First-principles data

Within r²SCAN on r²SCAN+rVV10 geometries, an M-phase (P21/c) Hf₀.₅Zr₀.₅O₂ (010) film with 8 layers of metal ions and vacuum on both sides (Hf and Zr in alternate planes, bare) (remark: not checked against measurements) is found to have a specific surface energy (mean of both faces) of 1.49 J m⁻², an energy with respect to the bulk monoclinic (P21/c) phase of 307.9 meV per cation and an abs. face-to-face vacuum-level offset of 0.03 eV. a free-standing (100) film of 6 cation layers cut from non-polar orthorhombic (Pbcn) HfO2 (indexed on a 4.9 × 5.7 × 5.2 Å cell, with 1 H2O taken up on each face per 30 Å² cell) was studied in r²SCAN on r²SCAN+rVV10 geometries (remark: the same calculation in r2SCAN+rVV10 missed its lab check), where its specific surface energy (mean of both faces, relative to the crystal and free H2O at 0 K) equals 0.96 J m⁻² and its binding energy per adsorbed H₂O relative to the pristine film (negative for favorable binding) equals -2.139 eV. a polar o-phase (Pca21) ZrO₂ (111) film with 5 layers of metal ions and vacuum on both sides (polar axis c, at -1.5% biaxial strain, with 1 × (OH⁻ added on the positive face and H⁺ added on the negative face) per 44 Å² cell) was studied in r²SCAN on r²SCAN+rVV10 geometries (remark: not checked against measurements), where its specific surface energy (mean of both faces, relative to the equally strained crystal and free H2O at 0 K) equals 0.87 J m⁻², its energy relative to the bulk monoclinic (P21/c) phase without strain and free H2O at 0 K equals 316.5 meV per cation, its energy of the bulk counterpart under the same strain above the strain-free bulk P21/c phase equals 74.2 meV per cation and its H₂O adsorption energy per pair of charges placed on the faces, relative to the clean slab (negative if exothermic) equals -2.324 eV.